Simulation summary

Sr4BiSbO (I4mm), n-type carriers by HSE06 with spin–orbit coupling -> Seebeck coefficient S at T = 600 K and doping concentration 1e+18 cm⁻³ -437 uV/K, Seebeck coefficient S at T = 600 K and doping concentration 1e+19 cm⁻³ -246 uV/K, Seebeck coefficient S at T = 600 K and doping concentration 1e+20 cm⁻³ -105 uV/K
Ca2HfTiO6 (P21/c), electrons by HSE06 with spin–orbit coupling -> Seebeck coefficient S at T = 600 K and doping concentration 1e+18 cm⁻³ -721 uV/K, Seebeck coefficient S at T = 600 K and doping concentration 1e+19 cm⁻³ -524 uV/K, Seebeck coefficient S at T = 600 K and doping concentration 1e+20 cm⁻³ -334 uV/K, Seebeck coefficient S at T = 600 K and doping concentration 1e+21 cm⁻³ -165 uV/K
CdUO4 (Cmmm), electrons by r2SCAN with spin–orbit coupling (remark: The electrons are so heavy that they may hop rather than move in bands, which the calculation assumes) -> Seebeck coefficient S at T = 600 K and doping concentration 1e+18 cm⁻³ -829 uV/K, Seebeck coefficient S at T = 600 K and doping concentration 1e+19 cm⁻³ -631 uV/K, Seebeck coefficient S at T = 600 K and doping concentration 1e+20 cm⁻³ -432 uV/K, Seebeck coefficient S at T = 600 K and doping concentration 1e+21 cm⁻³ -232 uV/K
δ-magnesium borohydride, p-type carriers by HSE06 with spin–orbit coupling -> Seebeck coefficient S at T = 600 K and doping concentration 1e+18 cm⁻³ 825 uV/K, Seebeck coefficient S at T = 600 K and doping concentration 1e+19 cm⁻³ 627 uV/K, Seebeck coefficient S at T = 600 K and doping concentration 1e+20 cm⁻³ 429 uV/K, Seebeck coefficient S at T = 600 K and doping concentration 1e+21 cm⁻³ 233 uV/K
CaIr2Ge2 (I4/mmm), p-type carriers by r2SCAN with spin–orbit coupling (remark: The undoped crystal's own electrons and holes change the coefficient by 10 μV/K or more up to 10²¹ per cm³ at 300 K, up to 10²¹ at 600 K and up to 10²¹ at 900 K, and the second set's often at heavier doping and lower temperature too. Those values, of which some even have their sign reversed, hang on the overlap, and on giving electrons and holes the same relaxation time) -> Seebeck coefficient S at T = 600 K and doping concentration 1e+18 cm⁻³ -1 uV/K, Seebeck coefficient S at T = 600 K and doping concentration 1e+19 cm⁻³ -1 uV/K, Seebeck coefficient S at T = 600 K and doping concentration 1e+20 cm⁻³ -2 uV/K, Seebeck coefficient S at T = 600 K and doping concentration 1e+21 cm⁻³ -2 uV/K
HoPdBi (F-43m), electrons by r2SCAN with spin–orbit coupling (remark: The undoped crystal's own electrons and holes change the coefficient by 10 μV/K or more up to 10¹⁹ per cm³ at 300 K, up to 10²⁰ at 600 K and up to 10²⁰ at 900 K, and the second set's often at heavier doping and lower temperature too. Those values hang on the gap, and on giving electrons and holes the same relaxation time. In the DFT code and without spin-orbit coupling, HSE06 gives these bands a gap of 0.15 eV) -> Seebeck coefficient S at T = 600 K and doping concentration 1e+18 cm⁻³ -45 uV/K, Seebeck coefficient S at T = 600 K and doping concentration 1e+19 cm⁻³ -80 uV/K, Seebeck coefficient S at T = 600 K and doping concentration 1e+20 cm⁻³ -215 uV/K, Seebeck coefficient S at T = 600 K and doping concentration 1e+21 cm⁻³ -100 uV/K
ordered CaHf0.5Zr0.5O3 (P21/c), p-type carriers by r2SCAN with spin–orbit coupling -> Seebeck coefficient S at T = 600 K and doping concentration 1e+18 cm⁻³ 788 uV/K, Seebeck coefficient S at T = 600 K and doping concentration 1e+19 cm⁻³ 590 uV/K, Seebeck coefficient S at T = 600 K and doping concentration 1e+20 cm⁻³ 394 uV/K, Seebeck coefficient S at T = 600 K and doping concentration 1e+21 cm⁻³ 216 uV/K
ordered Mg0.5Hg0.5Se (Pmn21), n-type carriers by r2SCAN with spin–orbit coupling -> Seebeck coefficient S at T = 600 K and doping concentration 1e+18 cm⁻³ -326 uV/K, Seebeck coefficient S at T = 600 K and doping concentration 1e+19 cm⁻³ -150 uV/K, Seebeck coefficient S at T = 600 K and doping concentration 1e+20 cm⁻³ -49 uV/K
Sr2C3 (Fdd2), electrons by HSE06 with spin–orbit coupling -> Seebeck coefficient S at T = 600 K and doping concentration 1e+18 cm⁻³ -715 uV/K, Seebeck coefficient S at T = 600 K and doping concentration 1e+19 cm⁻³ -517 uV/K, Seebeck coefficient S at T = 600 K and doping concentration 1e+20 cm⁻³ -319 uV/K, Seebeck coefficient S at T = 600 K and doping concentration 1e+21 cm⁻³ -126 uV/K
Se2S (P21), p-type carriers by HSE06 with spin–orbit coupling -> Seebeck coefficient S at T = 600 K and doping concentration 1e+18 cm⁻³ 602 uV/K, Seebeck coefficient S at T = 600 K and doping concentration 1e+19 cm⁻³ 405 uV/K, Seebeck coefficient S at T = 600 K and doping concentration 1e+20 cm⁻³ 220 uV/K, Seebeck coefficient S at T = 600 K and doping concentration 1e+21 cm⁻³ 100 uV/K
Rb2Te5 (C2/m), p-type carriers by r2SCAN with spin–orbit coupling (remark: The undoped crystal's own electrons and holes change the coefficient by 10 μV/K or more up to 10¹⁸ per cm³ at 600 K and up to 10¹⁹ at 900 K, and the second set's often at heavier doping and lower temperature too. Those values, of which some even have their sign reversed, hang on the gap, and on giving electrons and holes the same relaxation time. r2SCAN usually makes a gap too narrow. HSE06 gives these bands a gap of 0.76 eV) -> Seebeck coefficient S at T = 600 K and doping concentration 1e+18 cm⁻³ 109 uV/K, Seebeck coefficient S at T = 600 K and doping concentration 1e+19 cm⁻³ 297 uV/K, Seebeck coefficient S at T = 600 K and doping concentration 1e+20 cm⁻³ 158 uV/K, Seebeck coefficient S at T = 600 K and doping concentration 1e+21 cm⁻³ 91 uV/K
CuCd2InS4 (I-42m), p-type carriers by HSE06 with spin–orbit coupling -> Seebeck coefficient S at T = 600 K and doping concentration 1e+18 cm⁻³ 707 uV/K, Seebeck coefficient S at T = 600 K and doping concentration 1e+19 cm⁻³ 509 uV/K, Seebeck coefficient S at T = 600 K and doping concentration 1e+20 cm⁻³ 313 uV/K, Seebeck coefficient S at T = 600 K and doping concentration 1e+21 cm⁻³ 134 uV/K
Sr2IrNbO6 (C2/m), holes by HSE06 with spin–orbit coupling -> Seebeck coefficient S at T = 600 K and doping concentration 1e+18 cm⁻³ 800 uV/K, Seebeck coefficient S at T = 600 K and doping concentration 1e+19 cm⁻³ 601 uV/K, Seebeck coefficient S at T = 600 K and doping concentration 1e+20 cm⁻³ 403 uV/K, Seebeck coefficient S at T = 600 K and doping concentration 1e+21 cm⁻³ 208 uV/K
HoMgIn (P-62m), electrons by r2SCAN with spin–orbit coupling (remark: The undoped crystal's own electrons and holes change the coefficient by 10 μV/K or more up to 10²¹ per cm³ at 300 K, up to 10²¹ at 600 K and up to 10²¹ at 900 K, and the second set's often at heavier doping and lower temperature too. Those values hang on the overlap, and on giving electrons and holes the same relaxation time. r2SCAN can close a real gap. In the DFT code and without spin-orbit coupling, HSE06 gives these bands no gap) -> Seebeck coefficient S at T = 600 K and doping concentration 1e+18 cm⁻³ -26 uV/K, Seebeck coefficient S at T = 600 K and doping concentration 1e+19 cm⁻³ -26 uV/K, Seebeck coefficient S at T = 600 K and doping concentration 1e+20 cm⁻³ -27 uV/K, Seebeck coefficient S at T = 600 K and doping concentration 1e+21 cm⁻³ -30 uV/K
YAlWO6 (P-31c), p-type carriers by HSE06 with spin–orbit coupling -> Seebeck coefficient S at T = 600 K and doping concentration 1e+18 cm⁻³ 811 uV/K, Seebeck coefficient S at T = 600 K and doping concentration 1e+19 cm⁻³ 613 uV/K, Seebeck coefficient S at T = 600 K and doping concentration 1e+20 cm⁻³ 415 uV/K, Seebeck coefficient S at T = 600 K and doping concentration 1e+21 cm⁻³ 218 uV/K
CsCu3O2 (P-3m1), n-type carriers by r2SCAN with spin–orbit coupling -> Seebeck coefficient S at T = 600 K and doping concentration 1e+18 cm⁻³ -678 uV/K, Seebeck coefficient S at T = 600 K and doping concentration 1e+19 cm⁻³ -480 uV/K, Seebeck coefficient S at T = 600 K and doping concentration 1e+20 cm⁻³ -287 uV/K, Seebeck coefficient S at T = 600 K and doping concentration 1e+21 cm⁻³ -121 uV/K
chalcopyrite magnesium silicon arsenide, n-type carriers by HSE06 with spin–orbit coupling -> Seebeck coefficient S at T = 600 K and doping concentration 1e+18 cm⁻³ -456 uV/K, Seebeck coefficient S at T = 600 K and doping concentration 1e+19 cm⁻³ -264 uV/K, Seebeck coefficient S at T = 600 K and doping concentration 1e+20 cm⁻³ -124 uV/K
Yb2CdSb2 (Cmc21), n-type carriers by r2SCAN with spin–orbit coupling (remark: The undoped crystal's own electrons and holes change the coefficient by 10 μV/K or more up to 10²⁰ per cm³ at 300 K, up to 10²¹ at 600 K and up to 10²¹ at 900 K, and the second set's often at heavier doping and lower temperature too. Those values hang on the overlap, and on giving electrons and holes the same relaxation time. r2SCAN can close a real gap. HSE06 gives these bands no gap) -> Seebeck coefficient S at T = 600 K and doping concentration 1e+18 cm⁻³ -74 uV/K, Seebeck coefficient S at T = 600 K and doping concentration 1e+19 cm⁻³ -74 uV/K, Seebeck coefficient S at T = 600 K and doping concentration 1e+20 cm⁻³ -73 uV/K, Seebeck coefficient S at T = 600 K and doping concentration 1e+21 cm⁻³ -60 uV/K
RbNaO (P4/nmm), electrons by r2SCAN with spin–orbit coupling -> Seebeck coefficient S at T = 600 K and doping concentration 1e+18 cm⁻³ -447 uV/K, Seebeck coefficient S at T = 600 K and doping concentration 1e+19 cm⁻³ -253 uV/K, Seebeck coefficient S at T = 600 K and doping concentration 1e+20 cm⁻³ -93 uV/K
AgTaO(SeO3)2 (Cmcm), holes by HSE06 with spin–orbit coupling (remark: The holes are so heavy that they may hop rather than move in bands, which the calculation assumes) -> Seebeck coefficient S at T = 600 K and doping concentration 1e+18 cm⁻³ 803 uV/K, Seebeck coefficient S at T = 600 K and doping concentration 1e+19 cm⁻³ 605 uV/K, Seebeck coefficient S at T = 600 K and doping concentration 1e+20 cm⁻³ 406 uV/K, Seebeck coefficient S at T = 600 K and doping concentration 1e+21 cm⁻³ 204 uV/K
sulvanite copper niobium sulfide, p-type carriers by r2SCAN with spin–orbit coupling -> Seebeck coefficient S at T = 600 K and doping concentration 1e+18 cm⁻³ 695 uV/K, Seebeck coefficient S at T = 600 K and doping concentration 1e+19 cm⁻³ 497 uV/K, Seebeck coefficient S at T = 600 K and doping concentration 1e+20 cm⁻³ 304 uV/K, Seebeck coefficient S at T = 600 K and doping concentration 1e+21 cm⁻³ 134 uV/K
ZnInPS (R3m), n-type carriers by r2SCAN with spin–orbit coupling -> Seebeck coefficient S at T = 600 K and doping concentration 1e+18 cm⁻³ -349 uV/K, Seebeck coefficient S at T = 600 K and doping concentration 1e+19 cm⁻³ -167 uV/K, Seebeck coefficient S at T = 600 K and doping concentration 1e+20 cm⁻³ -55 uV/K
Li4(OH)3Br (P21/m), holes by r2SCAN with spin–orbit coupling (remark: The holes are so heavy that they may hop rather than move in bands, which the calculation assumes) -> Seebeck coefficient S at T = 600 K and doping concentration 1e+18 cm⁻³ 818 uV/K, Seebeck coefficient S at T = 600 K and doping concentration 1e+19 cm⁻³ 619 uV/K, Seebeck coefficient S at T = 600 K and doping concentration 1e+20 cm⁻³ 422 uV/K, Seebeck coefficient S at T = 600 K and doping concentration 1e+21 cm⁻³ 229 uV/K
Sr(ClO4)2·4H2O (P-1), p-type carriers by r2SCAN with spin–orbit coupling (remark: The holes are so heavy that they may hop rather than move in bands, which the calculation assumes) -> Seebeck coefficient S at T = 600 K and doping concentration 1e+18 cm⁻³ 835 uV/K, Seebeck coefficient S at T = 600 K and doping concentration 1e+19 cm⁻³ 637 uV/K, Seebeck coefficient S at T = 600 K and doping concentration 1e+20 cm⁻³ 439 uV/K, Seebeck coefficient S at T = 600 K and doping concentration 1e+21 cm⁻³ 242 uV/K
Y7ScO12 (C2/c), p-type carriers by HSE06 with spin–orbit coupling (remark: The holes are so heavy that they may hop rather than move in bands, which the calculation assumes) -> Seebeck coefficient S at T = 600 K and doping concentration 1e+18 cm⁻³ 806 uV/K, Seebeck coefficient S at T = 600 K and doping concentration 1e+19 cm⁻³ 608 uV/K, Seebeck coefficient S at T = 600 K and doping concentration 1e+20 cm⁻³ 409 uV/K, Seebeck coefficient S at T = 600 K and doping concentration 1e+21 cm⁻³ 209 uV/K
Bi2MoO6 (Pca21), electrons by HSE06 with spin–orbit coupling -> Seebeck coefficient S at T = 600 K and doping concentration 1e+18 cm⁻³ -676 uV/K, Seebeck coefficient S at T = 600 K and doping concentration 1e+19 cm⁻³ -478 uV/K, Seebeck coefficient S at T = 600 K and doping concentration 1e+20 cm⁻³ -284 uV/K, Seebeck coefficient S at T = 600 K and doping concentration 1e+21 cm⁻³ -109 uV/K
Li3SmBi2 (P-3m1), n-type carriers by HSE06 -> Seebeck coefficient S at T = 600 K and doping concentration 1e+18 cm⁻³ -5 uV/K, Seebeck coefficient S at T = 600 K and doping concentration 1e+19 cm⁻³ -28 uV/K, Seebeck coefficient S at T = 600 K and doping concentration 1e+20 cm⁻³ -138 uV/K, Seebeck coefficient S at T = 600 K and doping concentration 1e+21 cm⁻³ -83 uV/K
AlB2-type HfB2 (P6/mmm), electrons by r2SCAN with spin–orbit coupling (remark: The undoped crystal's own electrons and holes change the coefficient by 10 μV/K or more up to 10²¹ per cm³ at 300 K, up to 10²¹ at 600 K and up to 10²¹ at 900 K, and the second set's often at heavier doping and lower temperature too. Those values hang on the overlap, and on giving electrons and holes the same relaxation time. r2SCAN can close a real gap. HSE06 gives these bands no gap) -> Seebeck coefficient S at T = 600 K and doping concentration 1e+18 cm⁻³ -22 uV/K, Seebeck coefficient S at T = 600 K and doping concentration 1e+19 cm⁻³ -22 uV/K, Seebeck coefficient S at T = 600 K and doping concentration 1e+20 cm⁻³ -21 uV/K, Seebeck coefficient S at T = 600 K and doping concentration 1e+21 cm⁻³ -18 uV/K
LaTiO2N (I212121), holes by HSE06 with spin–orbit coupling -> Seebeck coefficient S at T = 600 K and doping concentration 1e+18 cm⁻³ 677 uV/K, Seebeck coefficient S at T = 600 K and doping concentration 1e+19 cm⁻³ 479 uV/K, Seebeck coefficient S at T = 600 K and doping concentration 1e+20 cm⁻³ 281 uV/K, Seebeck coefficient S at T = 600 K and doping concentration 1e+21 cm⁻³ 96 uV/K
thortveitite-type erbium disilicate, p-type carriers by r2SCAN with spin–orbit coupling -> Seebeck coefficient S at T = 600 K and doping concentration 1e+18 cm⁻³ 797 uV/K, Seebeck coefficient S at T = 600 K and doping concentration 1e+19 cm⁻³ 598 uV/K, Seebeck coefficient S at T = 600 K and doping concentration 1e+20 cm⁻³ 401 uV/K, Seebeck coefficient S at T = 600 K and doping concentration 1e+21 cm⁻³ 214 uV/K
Bi3SbO7 (P-1), n-type carriers by HSE06 with spin–orbit coupling -> Seebeck coefficient S at T = 600 K and doping concentration 1e+18 cm⁻³ -640 uV/K, Seebeck coefficient S at T = 600 K and doping concentration 1e+19 cm⁻³ -442 uV/K, Seebeck coefficient S at T = 600 K and doping concentration 1e+20 cm⁻³ -249 uV/K, Seebeck coefficient S at T = 600 K and doping concentration 1e+21 cm⁻³ -85 uV/K
potassium tetraperoxoniobate (I-42m), n-type carriers by HSE06 with spin–orbit coupling -> Seebeck coefficient S at T = 600 K and doping concentration 1e+18 cm⁻³ -702 uV/K, Seebeck coefficient S at T = 600 K and doping concentration 1e+19 cm⁻³ -504 uV/K, Seebeck coefficient S at T = 600 K and doping concentration 1e+20 cm⁻³ -307 uV/K, Seebeck coefficient S at T = 600 K and doping concentration 1e+21 cm⁻³ -122 uV/K